At the LDA level, a nanosheet of TaMoS2Se2 (space group P2/m, no. 10) (2-layer slab) shows a DOS within ~0.2 eV of E_F of 0.581 states/eV per atom.
At the SevenNet-0 (machine-learned potential) level, NaLiMn2Cl6 (space group R3, no. 146) shows a polycrystalline transverse sound velocity of 1.908 km s⁻¹ and a θ_D from the mean sound velocity of 224.6 K.
At the PBEsol level, Fe2HfSi2 (010) (space group Pbcm, no. 57) (film 13.9 angstroms in thickness) (remark: doubtful) shows a net spin moment of 0.2 μB/atom.
According to r2SCAN, a neutral N interstitial in YTi2Al4 (space group I4/mmm) (28-atom cell, from the pure elements) has a defect formation energy of -1.9 eV.
At the PBEsol level, In4GaAl2As7 (space group P1, no. 1) shows a lattice constant a of 4.175 Å, a lattice constant b of 7.220 Å and a unit-cell parameter c of 12.53 Å.
According to HSE06, Zn substituting for Cd (site 6 of 7) in MgCd7SSe7 (space group P3m1) (1 in 21) (remark: doubtful: it includes the strain energy of another functional's geometry) has a ΔE_sub of -0.2 eV.
According to r2SCAN0, Bi substituting for Zn (site 2 of 2) in Zn3WN4 (space group Pmn21) (1 in 12) has a computed electronic gap between occupied and empty levels of 1.695 eV, a cell spin magnetic moment of 1 μ_B and a largest single-site spin moment (m_max) of 0.145 μ_B.
At the HSE06 level, NaAgAl2Se4 (space group I-4, no. 82) (remark: doubtful: the cell and its end members may not have kept one structure) shows a mixing energy relative to AgAlSe2 and NaAlSe2 in the I-42d structure of 10.30 meV atom⁻¹.
At the r2SCAN level, SrPdAuSi2 (space group I-4m2, no. 119) shows a lattice constant a of 4.375 Å and a unit-cell parameter c of 9.980 Å.
At the r2SCAN+rVV10 level, a nanosheet of CdSnSCl2 (space group Cmcm, no. 63) (2-layer slab) shows an average distance from each atom to its closest neighbor of 2.628 Å, a thickness d from the bottommost to the topmost atom of 11.45 Å and a mean interlayer distance of 6.481 Å.
At the vdW-DF2 level, a (11-20)-oriented slab of IrB (thickness ≈ 14 Å, Ru substituted for the outermost Ir) shows a computed E_g of 0.0 eV.
According to PBEsol, Fe substituting for Cr (site 2 of 2) in MgCr4S8 (space group R-3m) (1 in 8) has a ΔE_sub of 0.8 eV.
According to r2SCAN+rVV10+SOC, N incorporated on the As sublattice (site 3 of 4) in Ga6Al2As7Sb (space group Pmm2, no. 25) (1 out of 14) (remark: doubtful: it includes the strain energy of another functional's geometry) has a ΔE_sub of 0.8 eV.
According to r2SCAN, Au incorporated on the Al sublattice in D03 Cu3Al (1 out of 8) (remark: doubtful) has a ΔE_sub of 0.9 eV.
According to PET-OMat-S (machine-learned potential), Cr substituting for Ge in Fe3Ge (space group Fm-3m) (1 in 8) has a ΔE_sub of 0.7 eV.
According to rVV10, a nanosheet of MnCoNiSe3 (space group P21/m, no. 11) (2-layer slab) (remark: doubtful) has a work function Φ of 4.9 eV.